Y3Co2B2N3 (I4/mmm, #139) was studied in HSE06, where its computed band-gap energy equals 0.00 eV.
Y3Fe4Al2 (P-1) was studied in r²SCAN, where its mean atomic volume equals 17.9 Å3/atom.
Within r²SCAN, the (010) surface of GaNbO4 (Cmmm) is found to have a surface formation energy of 0.46 J/m^2.
Within r2SCAN+rVV10, MgHg2CdTe4 (I-42m, #121) is found to have a Wulff shape elongation of 1, a degree of flatness of the equilibrium particle shape of 1.434, a largest {hkl} Wulff area fraction of 38 %, a weighted surface energy of the Wulff shape of 0.31 J/m^2, a formation energy ΔE_f for a 5 nm crystallite of -0.367 eV atom⁻¹ and a particle sphericity from the Wulff construction of 0.88.